## Nd2Mo3O12 (C2/c)
r²SCAN with the gap of HSE06, with independent particles results
film extinction coefficient at 193 nm: 1.20
film refractive index at 193 nm: 2.30